Computed values

At the DD-PBE0 on HSE06 geometries level, the complex formed by a nitrogen atom occupying an oxygen lattice site and an yttrium atom occupying a titanium lattice site in anatase (titanium dioxide) (charge +1, spin 1/2, about Cs symmetry, nucleus: Ti with 5 O at 1.79 to 2.03 Å and 1 N at 2.13 Å, 2.13 Å from the atom with the most spin) shows an A_iso(⁴⁷Ti) of 2.01 MHz, a ⁴⁷Ti anisotropic hyperfine coupling b (A∥ = a + 2b) of 0.22 MHz, a ⁴⁷Ti QCC of 32.3 MHz and a site spin magnetisation (Voronoi-cell integration) of -0.006 electrons.